Nb2W2O11 (R-3m, No. 166)
functional: EV93
hole effective mass (harmonic mean over directions): 2.535 m_0

Au4GeBi2 (P21/m)
functional: WC
remark: doubtful: it includes the strain energy of another functional's geometry
ΔEf: 0.08 eV per atom

MgScHf, film with its surfaces parallel to the (100) planes, t ≈ 8 Å, outermost Mg atoms replaced with In
functional: GGA-PBEsol
average distance from each atom to its closest neighbor: 2.994 angstrom
thickness d from the bottommost to the topmost atom: 6.456 angstrom
nearest-neighbour separation between a substitutional atom and the host film: 3.052 angstrom

Ag2ZnAlTe4 (I-4), Sn substituting for Al, 1 in 4
functional: r2SCAN+SOC
remark: doubtful: it includes the strain energy of another functional's geometry
substitutional energy: 0.46 eV

BaMg5Pt2 (Immm), (100) surface, 10.8 Å film
functional: r²SCAN
average distance from each atom to its closest neighbor: 2.726 angstrom
slab thickness between the outermost nuclei: 8.714 angstrom
min. internuclear distance: 2.580 angstrom

CrN (I4/mmm), Ti substituting for Cr, 1 in 16
functional: PBEsol+DMFT
largest screened d-shell local moment in the paramagnetic phase: 2.794 μ_B
instantaneous d-shell moment (maximum over sites): 3.028 μ_B

InAl4P3Sb2(11-20) surface (R3m, No. 160), 6.2 Å thick film
functional: PET-OMAD-S (machine-learned potential)
E_surf: 0.70 J/m²

CaAlAsO(11-20) surface (P63mc, No. 186), 3.9 Å thick film
functional: sX-LDA
computed direct gap Eg,dir: 2.681 eV

Mg3CuAl3Ge2 (P31m), neutral Al vacancy, 27-atom cell
functional: r²SCAN
density of states N(E) averaged over approximately EF ± 0.4 eV: 0.246 states/eV per atom

Li2Cu2TeO6 (C2/m, No. 12), neutral Cu-on-Li antisite defect, 33-atom simulation cell
functional: r²SCAN
average nearest-neighbor outward relaxation at the defect site: -0.015 angstrom
maximum displacement of a host atom from its unrelaxed position: 0.071 angstrom

CdTe(001) surface (Pbca, No. 61), 8.0 Å thick film
functional: r2SCAN+rVV10
computed band gap: 2.00 eV
measured: bulk CdTe (F-43m): band gap 1.45 eV (bulk)

Al4CO4 (Cmc21, No. 36), Pb atom occupying an Al lattice site (site 3 of 3), 6.25% Pb doping
functional: DD-r2SCANH
computed energy gap between occupied and unoccupied states: 3.206 eV
cell spin magnetic moment: 1 μ_B
largest local magnetic moment (spin contribution): 0.267 μ_B

ScPt6In (P4/mmm, No. 123), Cd atom occupying an In lattice site, 1 out of 4
functional: r²SCAN
density of states N(E) averaged over approximately EF ± 0.4 eV: 0.621 states/eV per atom

Bi3Se4 (R-3m, No. 166)
functional: rVV10
density of states N(E) averaged over approximately EF ± 0.4 eV: 0.420 states/eV per atom

Ru3Ga2Al(010) surface (Cmmm, No. 65), 6.3 Å thick film
functional: PBEsol+DMFT
largest screened d-shell local moment in the paramagnetic phase: 0.203 μ_B
instantaneous d-shell moment (maximum over sites): 1.503 μ_B
quasiparticle mass enhancement factor m*/mb: 1.269

K2H2VOF5 (C2/c, No. 15), neutral O vacancy, 44-atom simulation cell
functional: HSE
computed largest gap near EF: 3.223 eV
computed energy gap between occupied and unoccupied states: 3.223 eV
cell spin magnetic moment: 8 μ_B
largest local magnetic moment (spin contribution): 1.634 μ_B

La4IrRh3Au2 (Cm, No. 8)
functional: GGA-PBEsol
ΔEf: -0.67 eV per atom

Sr4PbS5(100) surface (I4/mmm, No. 139), 8.4 Å thick film
functional: HISS
E_vac − E_VBM: 5.18 eV

ordered CdS0.5Se0.5 (Pmm2, No. 25), In atom occupying a Cd lattice site (site 5 of 6), 1 out of 16
functional: r2SCAN-L
computed largest gap near EF: 0.811 eV
computed energy gap between occupied and unoccupied states: 0.000 eV

Ni3AuIn2 (P-6m2, No. 187), neutral In-on-Ni antisite defect, supercell size: 36 atoms, reference: pure elements
functional: PET-OMat-S (machine-learned potential)
E_form: 0.80 eV

Ca2GeO4 (Fddd, No. 70)
functional: HSE
computed largest gap near EF: 5.409 eV
computed energy gap between occupied and unoccupied states: 5.409 eV

LiZrRhPb (F-43m), (110) surface, 13.7 Å film
functional: r²SCAN
E_surf: 1.46 J/m²

V2PdAgS4(11-20) surface (P-3m1, No. 164), 7.8 Å thick film
functional: GGA-PBEsol
density of states N(E) averaged over approximately EF ± 0.2 eV: 0.622 states/eV per atom
near-EF spin polarization: 43.34 %
largest local magnetic moment (spin contribution): 0.955 μ_B

MnSb2Te4 (P-1, No. 2), In atom occupying a Mn lattice site (site 2 of 2), 1 out of 4
functional: GGA-PBEsol
remark: not the ground state
substitutional energy: -0.49 eV